Relaxed structures from a DFT study of these cases:
- an N vacancy with added Cl near the interface of Si3N4 on Si(001)
- an N vacancy near the interface of Si3N4 on Si(001)

They can include metastable forms and reference structures, such as a clean host or a free molecule. Learned potentials proposed many of the starting structures, and made any amorphous part.

A periodic cell (ClH18N71Si163), relaxed in HSE06:
253
Lattice="11.5491 0 0 0 11.5491 0 0.5542 0.4135 28.1478" pbc="T T T"
N 6.852 3.523 0.029
Si 6.562 8.94 0.042
N 11.398 5.013 0.088
N 6.558 10.628 0.133
H 0.051 5.996 0.218
N 4.033 3.95 0.455
N 4.157 0.239 0.575
Si 9.7 0.439 0.827
Si 9.924 4.532 0.97
Si 9.71 8.45 0.984
Si 2.476 3.48 1.134
Si 5.631 3.8 1.206
Si 2.552 11.533 1.24
Si 2.818 7.728 1.336
Si 5.641 11.409 1.411
Si 5.21 7.828 1.552
Si 9.964 2.358 2.22
Si 2.121 5.667 2.337
Si 9.763 6.367 2.37
Si 5.882 5.802 2.506
Si 9.617 10.189 2.495
Si 5.987 1.916 2.568
Si 2.168 9.643 2.575
Si 2.269 1.821 2.695
Si 5.709 9.674 2.93
Si 8.031 2.159 3.716
Si 0.181 6.05 3.692
Si 0.204 2.148 3.78
Si 7.87 6.039 3.769
Si 0.099 9.878 3.76
Si 3.962 5.769 3.879
Si 4.145 1.931 4.047
Si 7.814 9.838 3.959
Si 3.836 9.73 4.222
Si 0.184 4.106 5.1
Si 7.927 4.071 5.11
Si 0.167 7.919 5.134
Si 0.17 0.222 5.176
Si 7.892 0.268 5.213
Si 7.85 7.874 5.239
Si 4.046 3.925 5.291
Si 3.95 7.693 5.313
Si 4.003 0.122 5.482
Si 6.018 4.023 6.548
Si 9.83 4.053 6.502
Si 9.809 7.852 6.546
Si 9.815 0.179 6.574
Si 2.064 4.026 6.552
Si 2.021 7.839 6.606
Si 5.931 7.828 6.596
Si 2.012 0.2 6.674
Si 6.012 0.182 6.666
Si 9.82 2.143 7.892
Si 5.97 5.916 7.949
Si 9.813 5.936 7.925
Si 9.814 9.776 7.924
Si 2.041 2.147 7.971
Si 5.976 2.137 7.962
Si 2.056 5.923 7.951
Si 2.071 9.766 7.958
Si 5.977 9.757 7.957
Si 4.011 2.141 9.277
Si 7.916 2.136 9.281
Si 11.689 2.143 9.329
Si 4.014 5.943 9.275
Si 7.888 5.922 9.3
Si 11.712 5.921 9.325
Si 11.717 9.749 9.329
Si 4.024 9.774 9.285
Si 7.899 9.756 9.309
Si 4.022 0.178 10.585
Si 7.898 0.194 10.592
Si 11.721 0.175 10.611
Si 4.01 4.05 10.664
Si 7.889 4.022 10.696
Si 11.72 4.045 10.726
Si 4.026 7.845 10.669
Si 7.889 7.827 10.674
Si 11.727 7.82 10.713
Si 2.106 0.197 11.945
Si 5.955 0.234 11.914
Si 5.928 4.037 12.027
Si 5.958 7.861 12.031
Si 9.808 11.677 11.957
Si 9.804 4.027 12.075
Si 2.121 4.058 12.071
Si 2.121 7.834 12.076
Si 9.788 7.771 12.058
Si 9.837 2.038 13.305
Si 9.77 9.741 13.302
Si 2.077 9.843 13.309
Si 5.988 9.881 13.256
Si 2.161 2.091 13.351
Si 5.853 2.099 13.362
Si 5.98 5.935 13.427
Si 2.158 5.93 13.531
Si 9.8 5.897 13.529
Si 7.858 1.998 14.533
Si 4.055 10.062 14.543
Si 11.782 1.971 14.643
Si 11.672 9.723 14.644
Si 7.869 9.751 14.669
Si 3.972 2.175 14.875
Si 7.839 5.845 14.891
Si 11.752 5.87 14.891
Si 4.145 6.006 14.892
Si 4.186 8.2 15.85
Si 11.624 11.617 16.014
Si 7.843 11.718 15.952
Si 7.893 3.729 16.062
Si 11.742 3.791 16.098
Si 7.799 7.874 16.123
Si 11.811 7.888 16.141
Si 3.901 11.759 16.225
Si 4.125 4.09 16.37
Si 2.34 8.589 17.155
H 9.696 9.744 17.188
Si 9.705 0.609 17.323
Si 9.812 3.117 17.286
Si 9.77 8.243 17.318
Si 5.917 8.54 17.419
Si 1.858 11.101 17.449
Si 5.983 11.712 17.385
Si 6.172 3.268 17.63
Si 2.039 3.969 17.568
N 6.056 10.134 18.154
N 6.231 1.589 18.439
Cl 2.894 2.292 18.492
N 2.828 7.488 18.458
N 5.685 7.388 18.694
N 9.772 4.005 18.839
H 6.396 6.667 18.752
H 11.696 7.441 18.838
H 6.775 10.076 18.886
N 6.628 4.355 18.958
N 1.282 4.745 18.965
N 1.29 11.607 19.039
Si 4.205 6.903 19.377
N 3.986 5.181 19.455
Si 1.455 7.559 19.488
Si 9.818 11.041 19.476
Si 8.211 4.06 19.669
Si 11.315 4.223 19.691
Si 9.735 8.605 19.66
N 11.031 9.762 19.679
N 8.598 9.941 20.077
Si 6.383 1.714 20.207
Si 5.335 4.339 20.196
Si 1.019 10.322 20.182
Si 0.536 1.105 20.304
Si 2.419 5.091 20.294
N 10.401 0.73 20.438
N 1.941 8.979 20.393
N 0.425 2.802 20.5
N 7.815 2.609 20.599
H 9.784 1.489 20.699
N 5.109 2.747 20.74
N 1.746 6.575 20.82
N 9.218 7.685 21.03
H 3.891 10.386 20.989
N 8.406 5.013 21.096
N 10.984 5.017 21.226
N 4.198 7.258 21.172
H 6.021 8.631 21.163
N 5.97 0.572 21.495
Si 2.663 7.917 21.521
N 1.212 11.501 21.483
H 6.519 5.815 21.598
Si 8.274 9.156 21.625
N 5.763 5.148 21.66
Si 9.61 6.099 21.7
N 3.034 4.48 21.799
N 6.554 9.214 21.805
Si 11.252 3.425 21.957
Si 8.303 3.557 21.988
N 3.942 10.477 22.003
Si 4.89 1.806 22.173
Si 4.278 5.778 22.198
Si 5.673 10.602 22.332
N 3.181 1.622 22.38
N 9.787 2.749 22.363
Si 2.615 11.529 22.488
H 11.55 8.884 22.607
Si 2.512 3.162 22.802
H 11.112 11.476 22.875
N 11.303 8.003 23.041
N 0.829 3.043 23.148
N 2.399 8.215 23.111
N 8.948 9.512 23.234
N 9.333 6.377 23.437
N 8.008 3.785 23.698
N 5.446 2.031 23.829
Si 9.816 8.066 23.838
N 8.234 0.935 23.875
Si 9.125 2.398 23.895
N 4.223 5.985 23.909
Si 1.119 7.48 23.908
N 10.902 11.47 23.873
N 6.058 10.835 24.035
N 1.386 5.838 24.056
N 2.184 10.895 24.063
Si 9.229 11.057 24.192
H 4.439 7.924 24.29
N 3.072 3.556 24.355
Si 2.686 9.273 24.421
Si 6.599 0.889 24.47
H 0.611 5.325 24.464
Si 8.405 5.296 24.483
Si 2.832 5.233 24.734
Si 12.012 2.777 24.794
N 4.313 8.816 24.756
N 7.059 6.28 24.885
Si 0.779 11.55 24.875
N 10.312 2.532 25.038
Si 5.497 5.647 25.008
Si 4.45 2.799 25.06
N 1.393 8.436 25.346
Si 5.575 9.773 25.316
N 1.264 1.521 25.564
N 10.095 8.396 25.562
N 5.219 4.147 25.772
N 11.965 4.125 25.852
N 8.788 10.825 25.864
N 9.116 4.856 26.017
N 6.583 1.024 26.21
Si 10.339 3.724 26.234
N 11.847 10.717 26.224
N 3.915 1.736 26.311
N 6.989 8.827 26.295
Si 11.653 9.034 26.292
Si 6.784 7.06 26.443
Si 8.818 9.218 26.364
N 2.815 5.357 26.476
N 5.206 6.514 26.559
N 4.775 10.584 26.552
Si 5.037 0.648 27.004
Si 2.298 1.729 26.951
H 4.073 10.043 27.034
Si 8.003 11.93 27.045
Si 1.418 4.586 27.137
Si 4.439 5.068 27.058
H 10.331 3.234 27.615
Si 8.582 5.062 27.678
N 7.801 6.569 27.69
N 9.048 1.313 27.907
N 2.058 3.201 27.93
Si 11.996 11.059 27.889
N 2.029 11.897 28.012
H 7.74 2.969 28.121
H 8.394 7.3 28.07
H 3 8.326 28.052
N 8.843 8.987 28.072
N 11.611 9.217 28.066

A periodic cell (ClH18N71Si163, charge -1, net moment 1 μB), relaxed in HSE06:
253
Lattice="11.5491 0 0 0 11.5491 0 0.5542 0.4135 28.1478" pbc="T T T"
N 6.85 3.517 0.036
Si 6.551 8.93 0.032
N 11.393 4.991 0.09
N 6.549 10.617 0.131
H 0.058 5.972 0.212
N 4.027 3.927 0.464
N 4.149 0.22 0.578
Si 9.699 0.44 0.801
Si 9.916 4.533 0.977
Si 9.704 8.454 0.972
Si 2.47 3.454 1.135
Si 5.627 3.791 1.212
Si 2.542 11.515 1.236
Si 2.819 7.718 1.347
Si 5.637 11.4 1.41
Si 5.21 7.826 1.56
Si 9.96 2.354 2.215
Si 2.124 5.653 2.343
Si 9.771 6.374 2.371
Si 5.882 5.798 2.51
Si 9.625 10.194 2.485
Si 5.985 1.908 2.573
Si 2.169 9.636 2.583
Si 2.264 1.804 2.7
Si 5.713 9.673 2.935
Si 8.031 2.159 3.72
Si 0.187 6.054 3.698
Si 0.2 2.149 3.782
Si 7.875 6.045 3.77
Si 0.101 9.882 3.765
Si 3.965 5.771 3.888
Si 7.823 9.847 3.957
Si 4.143 1.935 4.052
Si 3.841 9.738 4.228
Si 0.191 4.109 5.105
Si 7.933 4.077 5.115
Si 0.176 7.926 5.138
Si 0.172 0.227 5.185
Si 7.897 0.274 5.222
Si 7.859 7.884 5.241
Si 4.053 3.93 5.303
Si 3.956 7.701 5.319
Si 4.006 0.131 5.49
Si 9.839 4.059 6.508
Si 9.82 7.863 6.548
Si 9.82 0.188 6.588
Si 2.07 4.037 6.564
Si 6.028 4.038 6.562
Si 5.939 7.846 6.601
Si 2.029 7.852 6.615
Si 2.017 0.212 6.684
Si 6.015 0.199 6.675
Si 9.829 2.155 7.909
Si 9.833 5.949 7.924
Si 9.824 9.783 7.935
Si 2.05 2.16 7.987
Si 5.988 2.153 7.978
Si 2.07 5.938 7.964
Si 5.985 5.94 7.962
Si 2.078 9.78 7.97
Si 5.981 9.775 7.964
Si 4.021 2.163 9.295
Si 7.928 2.156 9.304
Si 11.699 2.161 9.349
Si 11.723 5.942 9.336
Si 4.028 5.968 9.292
Si 7.917 5.953 9.303
Si 4.031 9.792 9.3
Si 7.903 9.774 9.312
Si 11.729 9.765 9.346
Si 4.035 0.198 10.6
Si 7.921 0.202 10.606
Si 11.734 0.192 10.633
Si 4.023 4.076 10.684
Si 7.904 4.064 10.702
Si 11.732 4.07 10.742
Si 11.742 7.838 10.733
Si 4.038 7.87 10.695
Si 7.914 7.855 10.686
Si 5.977 0.232 11.919
Si 2.123 0.224 11.967
Si 5.949 4.075 12.038
Si 5.985 7.846 12.042
Si 9.825 11.705 11.987
Si 2.131 4.098 12.093
Si 9.812 4.084 12.086
Si 2.129 7.855 12.109
Si 9.808 7.853 12.084
Si 6.071 9.86 13.243
Si 5.915 2.12 13.333
Si 9.845 2.088 13.302
Si 2.097 9.873 13.336
Si 2.176 2.127 13.362
Si 9.85 9.805 13.392
Si 5.934 5.946 13.491
Si 9.78 5.976 13.518
Si 2.152 5.958 13.582
Si 4.127 9.967 14.486
Si 7.889 2.001 14.562
Si 11.778 2.074 14.64
Si 7.915 9.782 14.715
Si 4.049 2.188 14.809
Si 11.762 9.868 14.781
Si 7.828 5.864 14.896
Si 11.712 6.003 14.891
Si 4.097 5.974 15.024
Si 11.652 3.93 16.037
Si 4.138 8.218 15.957
Si 4.127 11.727 16.018
Si 7.989 11.744 16.024
Si 11.722 0.283 16.144
Si 7.876 3.749 16.069
Si 7.788 7.877 16.138
Si 11.839 7.986 16.226
Si 4.097 3.953 16.461
H 9.618 9.793 17.171
Si 9.799 3.179 17.293
Si 9.751 8.298 17.31
Si 2.184 11.616 17.335
Si 1.917 4.444 17.363
Si 2.353 8.599 17.39
Si 6.091 11.691 17.375
Si 9.825 0.72 17.481
Si 5.914 8.527 17.461
Si 6.181 3.227 17.645
N 2.1 10.144 18.243
N 6.108 10.124 18.169
N 6.277 1.56 18.448
Cl 2.868 1.622 18.587
N 2.747 7.371 18.555
N 5.63 7.364 18.723
N 9.746 4.052 18.845
H 6.363 6.668 18.814
H 11.581 7.203 18.916
H 6.847 10.067 18.883
N 6.623 4.328 18.965
N 1.291 4.592 19.001
Si 4.165 6.825 19.419
N 3.984 5.093 19.461
N 11.061 9.817 19.521
Si 1.34 7.354 19.583
Si 9.776 8.639 19.625
Si 9.868 11.1 19.615
Si 8.201 4.061 19.692
Si 11.282 4.17 19.721
Si 1.178 10.209 19.783
N 8.635 9.931 20.087
Si 11.871 1.042 20.168
Si 6.397 1.68 20.218
Si 5.337 4.279 20.202
Si 2.434 4.938 20.306
N 11.829 2.746 20.533
N 1.661 8.77 20.524
N 7.794 2.619 20.636
N 5.09 2.685 20.723
N 10.331 0.526 20.914
N 1.734 6.377 20.883
H 3.959 10.248 20.919
N 9.278 7.69 21.015
N 1.491 11.464 20.971
N 8.376 5.029 21.116
H 6.065 8.608 21.12
H 9.72 1.277 21.215
N 10.952 4.994 21.25
N 4.153 7.174 21.192
N 5.982 0.537 21.506
Si 2.586 7.784 21.537
H 6.5 5.764 21.605
Si 8.308 9.138 21.61
N 5.754 5.085 21.672
Si 9.611 6.096 21.699
N 3.058 4.358 21.819
N 6.583 9.171 21.792
N 3.972 10.384 21.93
Si 11.209 3.402 21.983
Si 8.257 3.579 22.022
Si 4.871 1.758 22.164
Si 4.26 5.699 22.209
Si 5.685 10.551 22.308
Si 2.617 11.444 22.29
N 3.17 1.544 22.391
N 9.735 2.785 22.429
H 11.576 8.732 22.466
Si 2.491 3.069 22.825
H 10.976 11.536 22.82
N 11.305 7.955 23.056
N 2.414 8.099 23.136
N 0.799 2.989 23.164
N 8.945 9.499 23.238
N 9.302 6.377 23.439
N 7.949 3.79 23.742
N 5.431 2.006 23.824
Si 9.813 8.058 23.828
N 10.878 11.487 23.84
N 8.21 0.922 23.884
Si 9.072 2.404 23.938
N 4.208 5.926 23.918
Si 1.107 7.424 23.93
N 2.112 10.833 23.893
N 6.043 10.802 24.021
N 1.364 5.781 24.082
Si 9.219 11.049 24.182
H 4.419 7.911 24.277
N 3.052 3.5 24.373
Si 2.659 9.241 24.362
Si 6.575 0.858 24.457
H 0.589 5.259 24.471
Si 8.387 5.303 24.492
Si 2.817 5.178 24.739
N 4.289 8.802 24.743
Si 11.974 2.727 24.807
Si 0.778 11.518 24.797
N 7.036 6.274 24.901
Si 5.484 5.615 25.016
N 10.269 2.503 25.079
Si 4.444 2.766 25.061
N 1.39 8.408 25.345
Si 5.553 9.753 25.305
N 1.264 1.475 25.542
N 10.088 8.378 25.56
N 5.211 4.114 25.784
N 11.95 4.072 25.873
N 8.788 10.811 25.863
N 9.114 4.868 26.029
N 6.565 0.991 26.202
N 11.871 10.695 26.173
N 3.908 1.704 26.314
Si 10.317 3.714 26.251
N 6.974 8.814 26.299
Si 11.647 9.019 26.268
Si 8.811 9.202 26.357
N 2.803 5.318 26.483
Si 6.758 7.048 26.452
N 5.185 6.488 26.57
N 4.76 10.556 26.553
Si 2.289 1.698 26.936
Si 5.028 0.618 27.005
H 4.031 10.023 27.003
Si 7.992 11.915 27.035
Si 1.408 4.55 27.142
Si 4.426 5.037 27.063
H 10.291 3.246 27.64
Si 8.574 5.065 27.687
N 7.776 6.563 27.705
Si 11.986 11.053 27.841
N 9.024 1.307 27.905
N 2.051 3.166 27.935
N 11.594 9.228 28.042
N 2.022 11.872 28.006
H 7.738 2.963 28.125
H 8.374 7.298 28.071
H 2.995 8.319 28.066
N 8.832 8.977 28.069

A periodic cell (ClH18N71Si163, charge -2), relaxed in HSE06:
253
Lattice="11.5491 0 0 0 11.5491 0 0.5542 0.4135 28.1478" pbc="T T T"
N 6.849 3.516 0.031
Si 6.55 8.928 0.026
N 11.393 4.987 0.087
N 6.548 10.615 0.127
H 0.055 5.969 0.209
N 4.026 3.922 0.459
N 4.147 0.222 0.573
Si 9.696 0.437 0.8
Si 9.914 4.529 0.971
Si 9.702 8.454 0.968
Si 2.467 3.45 1.129
Si 5.625 3.787 1.207
Si 2.539 11.514 1.23
Si 2.817 7.713 1.342
Si 5.634 11.397 1.405
Si 5.209 7.821 1.553
Si 9.956 2.35 2.215
Si 2.121 5.649 2.339
Si 9.767 6.368 2.367
Si 5.879 5.793 2.507
Si 9.621 10.19 2.485
Si 5.982 1.904 2.569
Si 2.166 9.632 2.576
Si 2.26 1.801 2.695
Si 5.709 9.668 2.93
Si 8.026 2.152 3.72
Si 0.184 6.045 3.695
Si 0.197 2.141 3.781
Si 7.872 6.037 3.769
Si 0.099 9.873 3.762
Si 3.961 5.763 3.884
Si 4.138 1.928 4.048
Si 7.818 9.839 3.955
Si 3.836 9.729 4.222
Si 0.187 4.1 5.106
Si 7.928 4.069 5.117
Si 0.173 7.916 5.137
Si 0.168 0.218 5.184
Si 7.892 0.265 5.222
Si 7.854 7.875 5.24
Si 4.048 3.922 5.302
Si 3.95 7.692 5.316
Si 4 0.122 5.485
Si 9.834 4.048 6.51
Si 9.816 7.851 6.547
Si 9.816 0.177 6.586
Si 2.066 4.027 6.566
Si 6.021 4.027 6.563
Si 2.025 7.84 6.616
Si 5.932 7.834 6.599
Si 2.012 0.202 6.684
Si 6.007 0.188 6.673
Si 9.824 2.141 7.91
Si 9.827 5.938 7.927
Si 9.821 9.77 7.933
Si 2.045 2.148 7.99
Si 5.98 2.14 7.979
Si 2.065 5.928 7.967
Si 5.978 5.929 7.964
Si 2.073 9.769 7.971
Si 5.971 9.763 7.96
Si 7.921 2.139 9.303
Si 4.016 2.15 9.302
Si 7.91 5.939 9.305
Si 11.718 5.929 9.341
Si 4.022 5.955 9.298
Si 4.025 9.777 9.304
Si 7.896 9.757 9.304
Si 11.723 9.754 9.348
Si 11.694 2.148 9.353
Si 4.029 0.182 10.606
Si 7.916 0.18 10.6
Si 11.732 0.178 10.639
Si 7.896 4.045 10.702
Si 4.016 4.063 10.692
Si 11.728 4.056 10.748
Si 7.904 7.844 10.685
Si 11.736 7.827 10.737
Si 4.029 7.856 10.704
Si 5.976 0.213 11.919
Si 2.119 0.211 11.978
Si 5.945 4.061 12.043
Si 5.98 7.823 12.049
Si 9.817 11.69 11.985
Si 2.124 4.086 12.104
Si 9.801 4.07 12.082
Si 2.119 7.832 12.12
Si 9.797 7.838 12.081
Si 6.061 9.841 13.248
Si 5.91 2.1 13.329
Si 9.842 2.073 13.297
Si 2.089 9.855 13.344
Si 2.178 2.112 13.375
Si 9.85 9.789 13.392
Si 5.908 5.928 13.504
Si 9.777 5.962 13.511
Si 2.139 5.941 13.604
Si 4.119 9.943 14.5
Si 7.887 1.995 14.559
Si 11.768 2.063 14.642
Si 7.913 9.769 14.714
Si 4.062 2.18 14.819
Si 11.756 9.84 14.796
Si 7.822 5.849 14.885
Si 11.696 5.966 14.91
Si 4.071 5.94 15.058
Si 4.132 8.186 15.964
Si 4.124 11.715 16.016
Si 7.987 11.736 16.021
Si 11.723 0.267 16.141
Si 7.875 3.742 16.072
Si 11.682 3.897 16.056
Si 7.792 7.861 16.135
Si 11.852 7.944 16.235
Si 4.047 3.921 16.486
H 9.622 9.784 17.172
Si 9.808 3.178 17.276
Si 1.905 4.769 17.288
Si 9.758 8.289 17.304
Si 2.186 11.616 17.34
Si 2.352 8.596 17.404
Si 6.087 11.681 17.373
Si 9.824 0.721 17.474
Si 5.917 8.514 17.457
Si 6.161 3.218 17.623
N 6.11 10.112 18.166
N 2.101 10.146 18.255
N 6.279 1.546 18.446
Cl 2.863 1.616 18.589
N 2.761 7.414 18.608
N 5.648 7.362 18.736
N 9.747 4.056 18.833
H 6.348 6.628 18.773
H 11.583 7.235 18.948
H 6.853 10.055 18.875
N 6.616 4.321 18.954
N 1.279 4.667 18.992
Si 4.178 6.842 19.436
N 3.986 5.114 19.474
N 11.063 9.822 19.528
Si 1.343 7.369 19.616
Si 9.78 8.643 19.619
Si 9.874 11.108 19.608
Si 8.201 4.061 19.671
Si 11.295 4.195 19.695
Si 1.178 10.219 19.79
N 8.638 9.937 20.084
Si 11.871 1.054 20.158
Si 6.397 1.681 20.205
Si 5.335 4.281 20.191
Si 2.423 4.958 20.296
N 11.834 2.762 20.512
N 7.794 2.62 20.628
N 1.653 8.791 20.561
N 5.09 2.686 20.716
N 10.33 0.536 20.912
N 1.746 6.397 20.918
H 3.953 10.248 20.922
N 9.281 7.698 21.016
N 1.487 11.478 20.978
N 8.372 5.033 21.1
H 6.065 8.605 21.127
H 9.712 1.289 21.194
N 10.95 5.006 21.241
N 4.171 7.189 21.21
N 5.983 0.541 21.505
H 6.497 5.762 21.599
Si 2.602 7.803 21.551
Si 8.31 9.144 21.6
N 5.755 5.079 21.672
Si 9.608 6.097 21.685
N 3.055 4.363 21.812
N 6.585 9.176 21.791
N 3.971 10.388 21.932
Si 11.21 3.414 21.961
Si 8.255 3.586 22.005
Si 4.872 1.763 22.156
Si 4.26 5.698 22.201
Si 5.686 10.556 22.302
Si 2.615 11.451 22.289
N 3.173 1.548 22.394
N 9.736 2.798 22.418
H 11.583 8.711 22.431
Si 2.49 3.076 22.813
H 10.973 11.546 22.813
N 11.312 7.968 23.063
N 0.796 2.995 23.151
N 2.426 8.105 23.152
N 8.944 9.505 23.235
N 9.3 6.382 23.431
N 7.948 3.795 23.731
N 5.431 2.01 23.821
Si 9.814 8.063 23.817
N 10.877 11.492 23.835
N 8.21 0.928 23.881
Si 9.072 2.411 23.922
N 4.208 5.924 23.915
Si 1.112 7.432 23.932
N 2.114 10.838 23.899
N 6.043 10.806 24.019
N 1.363 5.789 24.085
Si 9.218 11.053 24.174
H 4.419 7.918 24.276
N 3.046 3.501 24.368
Si 2.662 9.249 24.372
Si 6.575 0.864 24.451
H 0.584 5.264 24.457
Si 8.386 5.307 24.48
Si 2.816 5.179 24.732
Si 11.973 2.731 24.793
N 4.291 8.804 24.754
Si 0.774 11.521 24.793
N 7.034 6.274 24.897
Si 5.482 5.614 25.01
N 10.268 2.508 25.067
Si 4.439 2.768 25.052
Si 5.556 9.758 25.301
N 1.392 8.412 25.354
N 1.258 1.479 25.537
N 10.087 8.379 25.555
N 5.209 4.112 25.779
N 11.948 4.073 25.866
N 8.786 10.813 25.858
N 9.111 4.87 26.02
N 6.565 0.995 26.199
Si 10.316 3.715 26.24
N 11.862 10.7 26.169
N 3.905 1.705 26.308
N 6.975 8.814 26.296
Si 11.644 9.022 26.265
Si 6.757 7.047 26.446
Si 8.811 9.204 26.35
N 2.803 5.316 26.48
N 5.185 6.485 26.568
N 4.764 10.559 26.552
Si 2.285 1.699 26.927
Si 5.027 0.623 27
H 4.035 10.025 27.001
Si 7.99 11.915 27.03
Si 1.407 4.549 27.136
Si 4.426 5.034 27.058
H 10.287 3.246 27.629
Si 8.572 5.064 27.678
N 7.776 6.562 27.7
Si 11.983 11.055 27.837
N 9.021 1.305 27.905
N 2.048 3.165 27.929
N 11.591 9.23 28.039
N 2.02 11.872 27.999
H 7.739 2.962 28.121
H 8.376 7.296 28.063
H 2.993 8.311 28.06
N 8.832 8.977 28.063
